With r2SCAN, we obtain for Lu3Mn3Ga2Si (P-62m) a heat of formation of -0.54 eV per atom.